Calculated properties

At the optPBE-vdW level, Zr$_{2}$Ge (zirconium germanide) in P4/nmm shows a mean density of states in a window of roughly ±0.4 eV centred on E$_{F}$ of 0.744 states/eV per atom. At the optB88-vdW level, ordered Mg$_{0.25}$Zn$_{0.75}$ZrRh in I4mm (-0.8% uniaxial strain along [001]) shows a mean density of states in a window of roughly ±0.4 eV centred on E$_{F}$ of 0.621 states/eV per atom. At the HSEsol level, Ga$_{7}$AlN$_{5}$As$_{3}$ in P3m1 (-1.5% biaxial strain in the (0001) plane) shows a mean density of states in a window of roughly ±0.4 eV centred on E$_{F}$ of 0.055 states/eV per atom, a strain energy per atom of 5.835 meV per atom and an average in-plane stress (σ$_{xx}$ + σ$_{yy}$)/2 (tensile > 0) of -4.368 GPa. According to rMS-RPBEl, V9Ti2Re in Cmmm (+3% biaxial strain in the (010) plane) has a mean density of states in a window of roughly ±0.4 eV centred on E$_{F}$ of 1.516 states/eV per atom. At the GGA-PBEsol level, Sr$_{2}$Au$_{4}$ZnAgAl$_{4}$ in C2/m (at 2 GPa) shows a mean density of states in a window of roughly ±0.4 eV centred on E$_{F}$ of 0.341 states/eV per atom. At the r²SCAN+D3(BJ) level, MgAg$_{4}$P$_{2}$ (magnesium silver phosphide) in P4$_{2}$/mnm shows a mean density of states in a window of roughly ±0.4 eV centred on E$_{F}$ of 0.105 states/eV per atom. At the HSE06 hybrid DFT level, intermetallic Nb$_{2}$Cu in P4/nmm shows a mean density of states in a window of roughly ±0.4 eV centred on E$_{F}$ of 0.565 states/eV per atom. According to DFT-LDA, WGe$_{5}$C$_{6}$ in C222 has a mean density of states in a window of roughly ±0.4 eV centred on E$_{F}$ of 0.321 states/eV per atom. At the HSE06 hybrid DFT level, LaRh2Pt3 in Cmmm shows a mean density of states in a window of roughly ±0.4 eV centred on E$_{F}$ of 0.520 states/eV per atom. At the WC level, Ti3Zn2Al in P2/m shows a mean density of states in a window of roughly ±0.4 eV centred on E$_{F}$ of 0.935 states/eV per atom. According to HSE06 hybrid DFT, MoC (molybdenum carbide) in P2$_{1}$/m has a mean density of states in a window of roughly ±0.4 eV centred on E$_{F}$ of 0.385 states/eV per atom and an ω$_{max}$(Γ) of the simulation cell of 648.0 cm^-1. According to r²SCAN+D3(BJ), NbWMo$_{2}$Se$_{8}$ (niobium tungsten molybdenum selenide) in Pmm2 has a mean density of states in a window of roughly ±0.4 eV centred on E$_{F}$ of 0.310 states/eV per atom. According to SOGGA, intermetallic Zr$_{3}$Ti$_{2}$Ag in P4/mmm has a mean density of states in a window of roughly ±0.4 eV centred on E$_{F}$ of 1.107 states/eV per atom. According to HSE06 hybrid DFT, LaCdSi (lanthanum cadmium silicide) in Cmcm has a mean density of states in a window of roughly ±0.4 eV centred on E$_{F}$ of 0.535 states/eV per atom. At the r2SCAN meta-GGA level, Sn$_{8}$PbGe (tin lead germanide) in P4/m (remark: doubtful) shows a mean density of states in a window of roughly ±0.4 eV centred on E$_{F}$ of 0.419 states/eV per atom. At the rev-vdW-DF2 level, intermetallic Ti$_{2}$AgAl$_{3}$ in P2/m shows a mean density of states in a window of roughly ±0.4 eV centred on E$_{F}$ of 0.530 states/eV per atom. At the TASK level, GaIn$_{4}$AsN$_{4}$ in Cm shows a mean density of states in a window of roughly ±0.4 eV centred on E$_{F}$ of 0.060 states/eV per atom. According to r2SCAN meta-GGA, intermetallic Pt$_{9}$Al$_{2}$In in P$\bar{3}$m1 has a mean density of states in a window of roughly ±0.4 eV centred on E$_{F}$ of 0.605 states/eV per atom, a Voigt–Reuss–Hill shear modulus of 85.12 GPa, a Hill-averaged Young's modulus of 228.2 GPa, a C11 of 361.3 GPa, a C12 of 180.2 GPa and a C13 of 169.8 GPa. At the GGA-PBEsol level, intermetallic Sc$_{3}$CoPt$_{2}$ in P4/mmm shows a mean density of states in a window of roughly ±0.4 eV centred on E$_{F}$ of 0.595 states/eV per atom, a spin polarization ratio near the Fermi energy of 0.68 %, an ω$_{max}$(Γ) of the simulation cell of 295.3 cm^-1 and a highest spin magnetic moment among all atomic sites of 0.714 μB. According to rVV10, HfZrTiTe$_{5}$S in P1 has a mean density of states in a window of roughly ±0.4 eV centred on E$_{F}$ of 0.460 states/eV per atom, an ω$_{max}$(Γ) of the simulation cell of 274.5 cm^-1 and a formation energy referenced to the R3 phases of HfZrTiS$_{6}$ and HfZrTiTe$_{6}$ of 7.364 meV per atom. According to DFT-LDA, Co2Sn3Pb in Fmm2 has a mean density of states in a window of roughly ±0.4 eV centred on E$_{F}$ of 0.611 states/eV per atom. At the optB88-vdW level, intermetallic Ni$_{2}$PtAg$_{3}$Bi$_{6}$ in R$\bar{3}$ (+1% biaxial strain in the (0001) plane, other dimensions held) shows a mean density of states in a window of roughly ±0.4 eV centred on E$_{F}$ of 0.417 states/eV per atom. At the HSE03 level, HfMoSn$_{2}$S$_{8}$ (hafnium molybdenum tin sulfide) in C2/m (at 0.5 GPa) shows a mean density of states in a window of roughly ±0.4 eV centred on E$_{F}$ of 0.329 states/eV per atom. At the LAK level, CrTiHfN$_{3}$ (chromium titanium hafnium nitride) in Imm2 shows a mean density of states in a window of roughly ±0.4 eV centred on E$_{F}$ of 0.331 states/eV per atom, a spin polarization ratio near the Fermi energy of -14.76 % and a highest spin magnetic moment among all atomic sites of 2.806 μB.